1. SbSe in P3̄m1, No. 164: r2SCAN+rVV10 permittivity at 633 nm (ε1) 23, permittivity at 633 nm (ε2) 30
2. Ag3SeF in R3: DFT-r2SCAN shear modulus 11.2 GPa, Young's modulus 31.0 GPa, Poisson ratio 0.38, density 6.93 g/cm³, hydrostatic bulk modulus 41.0 GPa, universal anisotropy index 1.1